First-principles data

Q: What does r2SCAN+rVV10 give for RbTe4 (Pbcm)?
A: The net magnetic moment μ is 0.00 μB per atom.